Calculated properties

ZnNi2V2O8 [Cmce] was studied in PBEsol, where its hole mass (harmonic mean over directions) equals 2.000 m_e, its shear modulus (Hill average) equals 61.61 GPa, its Young's modulus (Hill average) equals 161.0 GPa, its highest zone-centre vibration of the computed cell equals 844.7 cm⁻¹, its largest spin moment on one atom equals 1.489 μB and its energy of mixing from Zn3V2O8 and Ni3V2O8 in the Cmce structure equals 3.138 meV/atom. CaZn3SeTe3 [R3m] was studied in r2SCAN (remark: without LO-TO splitting), where its highest zone-center phonon frequency equals 233 cm-1.